| Compound | Symmetry | Method | Remark | Energy relative to the composition-weighted average of MoPd8 and MoRh8 in their I4/mmm forms [meV per atom] |
|---|---|---|---|---|
| orthorhombic MoPd7Rh | Fmm2 | optB88-vdW | doubtful: it includes the strain energy of another functional's geometry | 11.24 |